* CsAs3O8 in C2/c, electron carriers: r2SCAN + spin-orbit coupling Seebeck coefficient at 600 K (doping 1e+18 per cm³) -497 μV/K, Seebeck coefficient at 600 K (doping 1e+19 per cm³) -302 μV/K, Seebeck coefficient at 600 K (doping 1e+20 per cm³) -128 μV/K
* Ba2ZnMoO6 in Fm-3m, holes: HSE06 + spin-orbit coupling Seebeck coefficient at 600 K (doping 1e+18 per cm³) 856 μV/K, Seebeck coefficient at 600 K (doping 1e+19 per cm³) 658 μV/K, Seebeck coefficient at 600 K (doping 1e+20 per cm³) 460 μV/K, Seebeck coefficient at 600 K (doping 1e+21 per cm³) 263 μV/K
* YZnF5 in C2/c, holes: HSE06 + spin-orbit coupling Seebeck coefficient at 600 K (doping 1e+18 per cm³) 732 μV/K, Seebeck coefficient at 600 K (doping 1e+19 per cm³) 533 μV/K, Seebeck coefficient at 600 K (doping 1e+20 per cm³) 335 μV/K, Seebeck coefficient at 600 K (doping 1e+21 per cm³) 138 μV/K
* AsPO5 in C2/c, p-type carriers: r2SCAN + spin-orbit coupling Seebeck coefficient at 600 K (doping 1e+18 per cm³) 818 μV/K, Seebeck coefficient at 600 K (doping 1e+19 per cm³) 619 μV/K, Seebeck coefficient at 600 K (doping 1e+20 per cm³) 422 μV/K, Seebeck coefficient at 600 K (doping 1e+21 per cm³) 229 μV/K